DFT results

1. HfO2 with the monoclinic P21/c structure, Y acceptors on 6.25% of the cation sublattice, O-site vacancies (1.56%) providing charge compensation, -2% biaxial strain relative to the polar phase's (001) plane, lowest-energy orientation for this phase, one Hf30Y2O63 SQS cell: HSE06 on r²SCAN+rVV10 geometries (remark: not checked against measurements) calculated E_gap (counting any defect levels) 5.1 eV
2. the 180° domain wall on (31-40) in wurtzite SiC, an IDB* with a kink every 3½ cells, whose step moves those kinks: r²SCAN+rVV10 (remark: not checked against measurements; small changes of the gap are unreliable) calculated E_gap (of a single domain, on the supercell's k-mesh) 2.7 eV, calculated E_gap (with the walls, on the supercell's k-mesh) 2.7 eV, upward shift of the valence band top from its single-domain position 0.02 eV, conduction-band edge shift relative to a single domain 0.06 eV
3. (10-10)-plane 180° domain wall of wz-BN, IDB* (zigzag) inversion domain wall, biaxial strain -4% normal to the polar axis: HSE06 on r²SCAN+rVV10 geometries (remark: not checked against measurements; small changes of the gap are unreliable) calculated E_gap (of a single domain, on the supercell's k-mesh) 6.3 eV, calculated E_gap (with the walls, on the supercell's k-mesh) 6.3 eV, upward shift of the valence band top from its single-domain position -0.01 eV, conduction-band edge shift relative to a single domain -0.04 eV
4. Lu-doped, O-deficient tetragonal Hf0.5Zr0.5O2 (P42/nmc) with Lu on 18.8% of cation sites and compensating vacancies on 4.69% of O sites, cell and ions relaxed to zero stress, single Hf13Zr13Lu6O61 SQS cell: hybrid DFT (HSE06) (remark: not checked against measurements; the tetragonal cell is distorted, and is tetragonal only on average; nearer to cubic than to tetragonal) calculated E_gap (counting any defect levels) 5.5 eV
5. rutile TiO2 with 1 Er for Ti and 1 F for O in 8 formula units, lowest arrangement found, stress-free, space group Cm: DD-PBE0 on r²SCAN+rVV10 geometries (remark: not checked against measurements; 4f levels left out) calculated E_gap 3.5 eV
6. polar o-HfO2 with 6.25% of the cations replaced by Ce, (111) film, biaxial strain ε = 0%, one quasi-random cation arrangement in a Hf30Ce2O64 cell: HSE06 on r²SCAN+rVV10 geometries (remark: not checked against measurements) calculated E_gap (counting any defect levels) 4.0 eV
7. Ba-doped anatase TiO2 with 1 Ba on the Ti sublattice and 2 H at interstitial sites per 16 f.u., most stable arrangement identified, C2 cell fully relaxed at 0 GPa: HSE06 on r²SCAN+rVV10 geometries (remark: not checked against measurements) calculated E_gap 3.6 eV
8. wurtzite AlN co-doped with Mg (12.5% of cation sites) and Ti (12.5% of cation sites), zero stress, one Al36Mg6Ti6N48 SQS supercell, coherent switching path through the planar layered-hexagonal structure: HSE06 on r²SCAN+rVV10 geometries calculated E_gap (at the transition state) 2.3 eV
9. indium- and tantalum-codoped HfO2, space group Pbcn (No. 60), cation-site fractions 12.5% In and 12.5% Ta, cell and ions relaxed to zero stress, single Hf24In4Ta4O64 SQS cell: HSE06 on r²SCAN+rVV10 geometries (remark: not checked against measurements) calculated E_gap (counting any defect levels) 5.6 eV
10. 180° domain wall on the (100) plane of Pca2_1 Hf0.5Zr0.5O2, with the tetragonal pattern kept and the polar layers shifted by half a cell, cations ordered in planes that alternate along c, at -1% biaxial strain across the polar axis: r²SCAN+rVV10 (remark: not checked against measurements) calculated E_gap (of a single domain, on the supercell's k-mesh) 4.5 eV, calculated E_gap (with the walls, on the supercell's k-mesh) 4.5 eV, upward shift of the valence band top from its single-domain position 0.02 eV, conduction-band edge shift relative to a single domain -0.03 eV
11. Sn-doped t-ZrO2 (P42/nmc, 37.5% Sn on cation sites), cell and ions relaxed to zero stress, single Zr20Sn12O64 SQS cell: HSE06 on r²SCAN+rVV10 geometries (remark: not checked against measurements) calculated E_gap (counting any defect levels) 4.9 eV
12. wurtzite GaN:Mg (12.5% of cation sites) with compensating N vacancies (4.17% of N sites), σ = 0, Ga42Mg6N46 SQS (one configuration), lowest path found for P reversal of 48 f.u., no constraint on the path: HSE06 on r²SCAN+rVV10 geometries calculated E_gap (at the transition state) 1.5 eV
13. Hf0.5Zr0.5O2:Y (Pca2₁, 12.5% cation-site substitution, 3.12% of O sites vacant for charge balance), (111) film, biaxial strain ε = 0%, one quasi-random cation arrangement in a Hf14Zr14Y4O62 cell: r²SCAN+rVV10 (remark: not checked against measurements) calculated E_gap (counting any defect levels) 4.2 eV
14. HfO2:Ni (Pca2₁, 9.38% cation-site substitution, 4.69% of O sites vacant for charge balance), cell and ions relaxed to zero stress, single Hf29Ni3O61 SQS cell: HSE06 on r²SCAN+rVV10 geometries (remark: not checked against measurements) calculated E_gap (counting any defect levels) 4.0 eV
15. perovskite SrZrO3 with 2 Sr replaced by Ba in a supercell of 8 formula units, space group P21/m, single quasi-random configuration, relaxed stress-free cell: HSE06 on r²SCAN+rVV10 geometries (remark: not checked against measurements) calculated E_gap 5.2 eV
16. wurtzite-structure AlN with 25% of its cation sites occupied by Yb, σ = 0, Al36Yb12N48 SQS (one configuration), lowest path found for P reversal of 48 f.u., no constraint on the path: HSE06 on r²SCAN+rVV10 geometries (remark: 4f levels left out) calculated E_gap (at the transition state) 4.1 eV
17. (Mg, Ta) co-doped rutile TiO2 with 4 Mg and 8 Ta on Ti sites in 12 formula units, minimum-energy configuration among those examined, no residual stress, sp. gr. P42/mnm: HSE06 on r²SCAN+rVV10 geometries (remark: not checked against measurements) calculated E_gap 4.4 eV
18. polar orthorhombic Hf0.75Zr0.25O2 (space group Pca2₁), zero stress, one Hf24Zr8O64 SQS supercell, coherent switching, oxygen moving across the cation planes, Pbcm pathway: HSE06 on r²SCAN+rVV10 geometries calculated E_gap (at the transition state) 5.8 eV
19. HfO2:Ba (Pca2₁, 3.12% cation-site substitution, 1.56% of O sites vacant for charge balance), -1% biaxial strain relative to the polar phase's (001) plane, lowest-energy orientation for this phase, one Hf31BaO63 SQS cell: HSE06 on r²SCAN+rVV10 geometries (remark: not checked against measurements) calculated E_gap (counting any defect levels) 5.6 eV
20. co-substituted orthorhombic HfO2 (space group Pbcn, No. 60) with cation-site occupancies of 3.12% Al and 3.12% Gd and 1.56% of the O sublattice unoccupied to balance the charge, cell and ions relaxed to zero stress, single Hf30AlGdO63 SQS cell: DFT-PBEsol (remark: not checked against measurements; 4f levels left out) calculated E_gap (counting any defect levels) 4.2 eV
21. tetragonal (P42/nmc) HfO2 with N on 3.12% of the anion sites and compensating vacancies on 1.56% of the O sites, clamped to the polar phase's (111) plane at +2% biaxial strain, in its own lowest orientation, Hf32O61N2 cell: r²SCAN+rVV10 (remark: not checked against measurements; the tetragonal cell is distorted, and is tetragonal only on average) calculated E_gap (counting any defect levels) 4.5 eV
22. Ga-doped, O-deficient tetragonal Hf0.5Zr0.5O2 (P42/nmc) with Ga on 12.5% of cation sites and compensating vacancies on 3.12% of O sites, +2% biaxial strain relative to the polar phase's (111) plane, lowest-energy orientation for this phase, one Hf14Zr14Ga4O62 SQS cell: DFT-PBEsol (remark: not checked against measurements; the tetragonal cell is distorted, and is tetragonal only on average) calculated E_gap (counting any defect levels) 3.8 eV
23. polar orthorhombic (Pca21) Hf0.5Zr0.5O2 with Ce on 6.25% of the cation sites, (001) film at -2% biaxial strain, one quasi-random Hf15Zr15Ce2O64 cell, lowest unconstrained path found for polarization reversal in 32 formula units: HSE06 on r²SCAN+rVV10 geometries calculated E_gap (at the transition state) 4.2 eV
24. Y,Sc-codoped polar orthorhombic (Pca2_1) HfO2 with Y on 6.25% and Sc on 6.25% of the cation sites and compensating vacancies on 3.12% of the O sites, σ = 0, Hf28Y2Sc2O62 SQS (one configuration), homogeneous P reversal through P4_2/nmc: HSE06 on r²SCAN+rVV10 geometries calculated E_gap (at the transition state) 5.7 eV
25. ZrO2 with the monoclinic P21/c structure, Ga acceptors on 6.25% of the cation sublattice, O-site vacancies (1.56%) providing charge compensation, +2% biaxial strain relative to the polar phase's (111) plane, lowest-energy orientation for this phase, one Zr30Ga2O63 SQS cell: HSE06 on r²SCAN+rVV10 geometries (remark: not checked against measurements) calculated E_gap (counting any defect levels) 5.2 eV
26. monolayer MoS2 on a polar monolayer of CuGaP2Se6, 2×2 on 1×1 cells, the polar layer strained to fit, the polar layer's dipole towards MoS2, which lies on its side with the Cu: optB86b-vdW (remark: not checked against measurements) calculated E_gap 1.0 eV
27. wurtzite AlN in which Hf replaces 8.33% of the cations and C replaces 8.33% of the anions, σ = 0, Al44Hf4C4N44 SQS (one configuration), lowest path found for P reversal of 48 f.u., no constraint on the path: HSE06 on r²SCAN+rVV10 geometries calculated E_gap (at the transition state) 4.2 eV
28. 4-layer stack of MoSi2N4 in AbBcBbA BcCaCcB CaAbAaC AbBcBbA stacking, sites labeled bottom to top, uppercase for anions and lowercase for cations: HSE06 on r²SCAN+rVV10 geometries (remark: not checked against measurements) calculated E_gap 2.0 eV
29. polar o-ZrO2 with 6.25% of the cations replaced by Ge, ε = 0% (biaxial), (001) film, Zr30Ge2O64 SQS supercell, uniform P reversal, spacer and polar layers trading places: HSE06 on r²SCAN+rVV10 geometries calculated E_gap (at the transition state) 5.7 eV
30. polar o-Hf0.5Zr0.5O2 with 12.5% of the cations replaced by Ce, (001) film, biaxial strain ε = 0%, one quasi-random cation arrangement in a Hf14Zr14Ce4O64 cell: HSE06 on r²SCAN+rVV10 geometries (remark: not checked against measurements) calculated E_gap (counting any defect levels) 3.9 eV
31. aluminum- and fluorine-doped tetragonal ZrO2 (space group P42/nmc) with Al on 6.25% of the cation sites and F on 3.12% of the anion sites, cell and ions relaxed to zero stress, single Zr30Al2O62F2 SQS cell: DFT (r2SCAN) (remark: not checked against measurements) calculated E_gap (counting any defect levels) 4.6 eV
32. polar orthorhombic (Pca21) HfO2 with Y on 12.5% of the cation sites and compensating vacancies on 3.12% of the O sites, with the dopants filling adjacent cation planes in turn, normal to the polar phase's c axis, stress-free, Hf28Y4O62 cell: r²SCAN+rVV10 (remark: not checked against measurements; a more distorted form of the stress-free polar phase is lower) calculated E_gap (counting any defect levels) 3.9 eV